Computed values

Q: What does transition-state theory with Eckart tunneling on ωB97M-V//ωB97X-D3(BJ) give for the gas-phase silylation CuCl + Si2H6 → Cu(SiH3) + SiH3Cl (remark: not checked against measurements; overstated, as the saddle lies below the reactants)?
A: The log10 of the rate constant in cm³ molecule⁻¹ s⁻¹ (100 °C, high-pressure limit) is -10.8, the log10 of the rate constant in cm³ molecule⁻¹ s⁻¹ (200 °C, high-pressure limit) is -11.2, the log10 of the rate constant in cm³ molecule⁻¹ s⁻¹ (300 °C, high-pressure limit) is -11.5 and the log10 of the rate constant in cm³ molecule⁻¹ s⁻¹ (400 °C, high-pressure limit) is -11.7.

Q: What does transition-state theory with Eckart tunneling on PBE0-D3(BJ)//ωB97X-D3(BJ) give for the gas-phase oxidative addition Ru(CO)4 + H2O → RuH(OH)(CO)4 (remark: the same calculation in ωB97M-V missed its lab check on rates; may be far slower at low pressure)?
A: The log10 of the rate constant in cm³ molecule⁻¹ s⁻¹ (100 °C, high-pressure limit) is -25.1, the log10 of the rate constant in cm³ molecule⁻¹ s⁻¹ (200 °C, high-pressure limit) is -22.7, the log10 of the rate constant in cm³ molecule⁻¹ s⁻¹ (300 °C, high-pressure limit) is -21.0 and the log10 of the rate constant in cm³ molecule⁻¹ s⁻¹ (400 °C, high-pressure limit) is -19.8.

Q: What does transition-state theory with Eckart tunneling on PW6B95-D3(BJ)//ωB97X-D3(BJ) give for the gas-phase metathesis of ZrCl4 with SiH3N(CH3)2 to form Zr(N(CH3)2)Cl3 and SiH3Cl (remark: not checked against measurements)?
A: The log10 of the rate constant in cm³ molecule⁻¹ s⁻¹ (100 °C, high-pressure limit) is -18.8, the log10 of the rate constant in cm³ molecule⁻¹ s⁻¹ (200 °C, high-pressure limit) is -18.0, the log10 of the rate constant in cm³ molecule⁻¹ s⁻¹ (300 °C, high-pressure limit) is -17.5 and the log10 of the rate constant in cm³ molecule⁻¹ s⁻¹ (400 °C, high-pressure limit) is -17.1.

Task: estimate the transition-state theory with Eckart tunneling on PW6B95-D3(BJ)//ωB97X-D3(BJ) result for the gas-phase ligand exchange Ti(N(CH3)2)4 + Si2H6 → TiH(N(CH3)2)3 + CH3N(CH3)SiH2SiH3 (remark: not checked against measurements).
Answer: log10 of the rate constant in cm³ molecule⁻¹ s⁻¹ (100 °C, high-pressure limit) -21.4, log10 of the rate constant in cm³ molecule⁻¹ s⁻¹ (200 °C, high-pressure limit) -20.1, log10 of the rate constant in cm³ molecule⁻¹ s⁻¹ (300 °C, high-pressure limit) -19.3 and log10 of the rate constant in cm³ molecule⁻¹ s⁻¹ (400 °C, high-pressure limit) -18.7

Q: What does transition-state theory with Eckart tunneling on ωB97M-V//ωB97X-D3(BJ) give for the protonolysis reaction MoF5(g) + HCl(g) → MoClF4(g) + HF(g) (remark: this method missed its lab check on rates)?
A: The log10 of the rate constant in cm³ molecule⁻¹ s⁻¹ (100 °C, high-pressure limit) is -14.5, the log10 of the rate constant in cm³ molecule⁻¹ s⁻¹ (200 °C, high-pressure limit) is -14.3, the log10 of the rate constant in cm³ molecule⁻¹ s⁻¹ (300 °C, high-pressure limit) is -14.1 and the log10 of the rate constant in cm³ molecule⁻¹ s⁻¹ (400 °C, high-pressure limit) is -13.9.

Q: What does transition-state theory with Eckart tunneling on ωB97M-V//ωB97X-D3(BJ) give for the gas-phase abstraction WF6 + SiCl3 → WF5 + SiCl3F (remark: not checked against measurements; strong spin-orbit coupling is left out)?
A: The log10 of the rate constant in cm³ molecule⁻¹ s⁻¹ (100 °C, high-pressure limit) is -15.8, the log10 of the rate constant in cm³ molecule⁻¹ s⁻¹ (200 °C, high-pressure limit) is -15.4, the log10 of the rate constant in cm³ molecule⁻¹ s⁻¹ (300 °C, high-pressure limit) is -15.2 and the log10 of the rate constant in cm³ molecule⁻¹ s⁻¹ (400 °C, high-pressure limit) is -15.0.

Q: What does transition-state theory with Eckart tunneling on r2SCAN-D4//ωB97X-D3(BJ) give for the gas-phase reaction Si(OCH3)3(CH2CH2CH3) + SiF(OSiH3)3 → SiF(OCH3)2(CH2CH2CH3) + Si(OCH3)(OSiH3)3 (second reactant: a molecular model of a fluoride; surface modeled: silica) (remark: not checked against measurements; part of the path wasn't followed, so the barrier may be higher)?
A: The log10 of the rate constant in cm³ molecule⁻¹ s⁻¹ (100 °C, high-pressure limit) is -26.9, the log10 of the rate constant in cm³ molecule⁻¹ s⁻¹ (200 °C, high-pressure limit) is -25.0, the log10 of the rate constant in cm³ molecule⁻¹ s⁻¹ (300 °C, high-pressure limit) is -23.7 and the log10 of the rate constant in cm³ molecule⁻¹ s⁻¹ (400 °C, high-pressure limit) is -22.7.

Task: estimate the transition-state theory with Eckart tunneling on PW6B95-D3(BJ)//ωB97X-D3(BJ) result for the protonolysis reaction ZrF4(g) + HI(g) → ZrF3I(g) + HF(g) (remark: the same calculation in ωB97M-V missed its lab check on rates).
Answer: log10 of the rate constant in cm³ molecule⁻¹ s⁻¹ (100 °C, high-pressure limit) -17.7, log10 of the rate constant in cm³ molecule⁻¹ s⁻¹ (200 °C, high-pressure limit) -16.6, log10 of the rate constant in cm³ molecule⁻¹ s⁻¹ (300 °C, high-pressure limit) -15.9 and log10 of the rate constant in cm³ molecule⁻¹ s⁻¹ (400 °C, high-pressure limit) -15.3

Task: estimate the transition-state theory with Eckart tunneling on PBE0-D3(BJ)//ωB97X-D3(BJ) result for the gas-phase abstraction Mo(N(CH3)2)4 + H → Mo(CH3NCH2)(N(CH3)2)3 + H2 (remark: not checked against measurements; in ωB97M-V at 300 °C it's limited by collisions, so only an upper bound; part of the path wasn't followed, so the barrier may be higher; overstated, as the saddle lies below the reactants).
Answer: log10 of the rate constant in cm³ molecule⁻¹ s⁻¹ (100 °C, high-pressure limit) -8.7, log10 of the rate constant in cm³ molecule⁻¹ s⁻¹ (200 °C, high-pressure limit) -8.6, log10 of the rate constant in cm³ molecule⁻¹ s⁻¹ (300 °C, high-pressure limit) -8.6 and log10 of the rate constant in cm³ molecule⁻¹ s⁻¹ (400 °C, high-pressure limit) -8.5

Q: What does transition-state theory with Eckart tunneling on PBE0-D3(BJ)//ωB97X-D3(BJ) give for the gas-phase reaction Al(CH3)3 + Si(NH2)4 → Al(NHSi(NH2)3)(CH3)2 + CH4 (second reactant: a molecular model of an amino group; surface modeled: silicon nitride) (remark: not checked against measurements)?
A: The log10 of the rate constant in cm³ molecule⁻¹ s⁻¹ (100 °C, high-pressure limit) is -15.1, the log10 of the rate constant in cm³ molecule⁻¹ s⁻¹ (200 °C, high-pressure limit) is -15.0, the log10 of the rate constant in cm³ molecule⁻¹ s⁻¹ (300 °C, high-pressure limit) is -14.8 and the log10 of the rate constant in cm³ molecule⁻¹ s⁻¹ (400 °C, high-pressure limit) is -14.7.

Task: estimate the transition-state theory with Eckart tunneling on CCSD(T)//ωB97X-D3(BJ) result for the oxidative addition reaction Fe(CO)4 + H2 → FeH2(CO)4 in the gas phase (remark: the same calculation in ωB97M-V missed its lab check on rates; in ωB97M-V at 300 °C it's limited by collisions, so only an upper bound; needs a change of spin, so may be far slower; overstated, as the saddle lies below the reactants; may be far slower at low pressure; its basis overbinds saddles with such heavy atoms, so the barrier is probably too low).
Answer: log10 of the rate constant in cm³ molecule⁻¹ s⁻¹ (100 °C, singlet path, high-pressure limit) -8.8, log10 of the rate constant in cm³ molecule⁻¹ s⁻¹ (200 °C, singlet path, high-pressure limit) -8.8, log10 of the rate constant in cm³ molecule⁻¹ s⁻¹ (300 °C, singlet path, high-pressure limit) -8.7 and log10 of the rate constant in cm³ molecule⁻¹ s⁻¹ (400 °C, singlet path, high-pressure limit) -8.7

Task: estimate the transition-state theory with Eckart tunneling on CCSD(T)//ωB97X-D3(BJ) result for the gas-phase ligand exchange Ti(CH3)Cl3 + BH3 → TiHCl3 + BH2CH3 (remark: not checked against measurements; part of the path wasn't followed, so the barrier may be higher; overstated, as the saddle lies below the reactants; the pair may be trapped as a complex; its basis overbinds saddles with such heavy atoms, so the barrier is probably too low).
Answer: log10 of the rate constant in cm³ molecule⁻¹ s⁻¹ (100 °C, high-pressure limit) -14.1, log10 of the rate constant in cm³ molecule⁻¹ s⁻¹ (200 °C, high-pressure limit) -13.7, log10 of the rate constant in cm³ molecule⁻¹ s⁻¹ (300 °C, high-pressure limit) -13.5 and log10 of the rate constant in cm³ molecule⁻¹ s⁻¹ (400 °C, high-pressure limit) -13.3